Simulation summary

PtAu2O5 (P2_1/c) by r2SCAN → density 11.14 g/cm³, energy above competing phases 120 meV/atom, cohesive energy 3.55 eV/atom
(201)-oriented LuFe4P2 surface (P4_2/mnm) by r2SCAN → surface energy 1.78 J/m²
LaHfNbO5 (R-3m) by r2SCAN → largest atomic moment 0.58 μB, magnetisation 0.00 T, size of the spin polarisation at Fermi level 0.00 %, lead of parallel spins over the best other order -38 meV per magnetic atom
Zn2SnSiN4 (P4_2/nnm) by r²SCAN+rVV10 → magnetic moment 0.00 μB per atom
MnHfTi4N5 (P4/nmm) by r2SCAN → largest atomic moment 2.89 μB, magnetisation 0.00 T, size of the spin polarisation at Fermi level 0.00 %, lead of parallel spins over the best other order -43 meV per magnetic atom
CuAl2Sn2P5 (I4/mmm) by r²SCAN+rVV10 → magnetic moment 0.00 μB per atom
CuRhS2 (P3m1) by HSE06 → computed band gap 0.91 eV
LaSn3Si3 (P-3) by r2SCAN → density 5.62 g/cm³, energy above competing phases 36 meV/atom, cohesive energy 4.24 eV/atom, states at Fermi level 0.34 per eV per atom
(100)-oriented CsBi surface (P2_12_12_1) by r²SCAN+rVV10 → surface energy 0.23 J/m²
ZrTcO4 (I-4m2) by r2SCAN → magnetic moment 0.00 μB per atom
KNaBaMgI6 (Cc) by HSE06 → computed least direct gap 4.44 eV, computed band gap with spin-orbit coupling 4.24 eV
Fe2MoO6 (Pm) by r²SCAN+U → formation energy -1.70 eV per atom
GeTaO4 (C2/c) by r2SCAN → density 7.55 g/cm³, energy above competing phases 56 meV/atom, cohesive energy 6.30 eV/atom
Y2Si3 (Imm2) by r2SCAN → density 4.11 g/cm³, cohesive energy 5.12 eV/atom, states at Fermi level 0.413 per eV per atom
CoWO3(BO3) (C2/m) by r²SCAN+U → volume 13.2 Å³ per atom
In7Pa3O18 (P-1) by r2SCAN → bulk modulus 158 GPa
Cd3SnP2S2 (P-4m2) by r²SCAN+rVV10 → formation energy -0.47 eV per atom
Fe3CoB3 (Cmcm) by r2SCAN → density 7.17 g/cm³, energy above competing phases 91 meV/atom, cohesive energy 5.50 eV/atom, states at Fermi level 0.53 per eV per atom
(101)-oriented Sr3Ca3Ti2Ge4O18 surface (P1) by r2SCAN → surface energy 1.32 J/m²
(10-10)-oriented Hf6MnBi2 surface (P-62m) by r2SCAN → surface energy 1.22 J/m²
Ba2MgTeS2 (Pnma), (101) surface by r2SCAN → surface energy 0.47 J/m²
Ag2HfGeO5 (P4/nmm) by r2SCAN → density 7.12 g/cm³, energy above competing phases 124 meV/atom, cohesive energy 5.16 eV/atom
Co3Ni3C (P-3m1) by PBEsol → density 8.77 g/cm³, energy above competing phases 108 meV/atom, states at Fermi level 1.18 per eV per atom
CaMnSiO5 (C2/c) by r2SCAN → volume 10.8 Å³ per atom
Bi3ZrIr4O14 (R-3m), (11-20) surface by PBEsol → surface energy 1.29 J/m²
NiZn2Al (P4_2/mnm) by the learned potential PET-OMATPES, at its own relaxed structure and not DFT's → volume in a learned potential, at its own relaxed structure 15.00 Å³ per atom, formation energy in a learned potential, at its own relaxed structures -0.173 eV per atom, energy above rivals in a learned potential, at its own relaxed structures 183 meV per atom
(001)-oriented Ni3Fe2CrO7F surface (Imma) by r²SCAN+U (remark: may be polar) → surface energy 1.62 J/m²
Ti2MnIr (Fm-3m) by r2SCAN → magnetic moment 0.00 μB per atom
inverse perovskite Sr3PbO by r²SCAN+rVV10 → density 5.94 g/cm³, energy above competing phases -56 meV/atom, cohesive energy 4.06 eV/atom, states at Fermi level 0.00 per eV per atom
LiFe3Ni3SiP3 (P-6m2) by r2SCAN (remark: the magnetic order is undecided) → magnetic moment 0.15 μB per atom
Ca3ZrO5 (Pnma) by r2SCAN → formation energy -3.33 eV per atom
La4NiSb5 (P4mm) by r²SCAN+rVV10 → volume 30.3 Å³ per atom